Computed values

* monoclinic C9H14BrNO (Cc): r2SCAN E_g (r2SCAN, no SOC) 3.68 eV
* KAcSnO4 (I4mm): r2SCAN E_g (r2SCAN, no SOC) 3.64 eV
* alpha-P3N5 (C2/c): r2SCAN E_g (r2SCAN, no SOC) 4.15 eV [measured: P3N5 (amorphous): optical gap 5.1 eV (film, approximate value)]
* monoclinic GaNbO12P2S (Cc): r2SCAN E_g (r2SCAN, no SOC) 3.29 eV
* tetragonal GaPSe4 (I-4): r2SCAN E_g (r2SCAN, no SOC) 1.67 eV
* trigonal AcIO8Tc2 (P-3m1): r2SCAN E_g (r2SCAN, no SOC) 1.71 eV
* Cs2AgScCl6 (Fm-3m): r2SCAN E_g (r2SCAN, no SOC) 3.59 eV
* orthorhombic AgAu2PS4 (I222): r2SCAN E_g (r2SCAN, no SOC) 1.47 eV
* monoclinic cesium sodium thorium selenide (Cs2Na2ThSe4) (C2/m): r2SCAN E_g (r2SCAN, no SOC) 2.57 eV
* rhombohedral lithium strontium zinc fluoride (Li2SrZnF6) (R3): r2SCAN E_g (r2SCAN, no SOC) 6.20 eV
* rhombohedral BrGeLaZn (R-3m): r2SCAN E_g (r2SCAN, no SOC) 0.66 eV
* orthorhombic aluminum tantalum oxide (AlTaO4) (Pnc2): r2SCAN E_g (r2SCAN, no SOC) 4.15 eV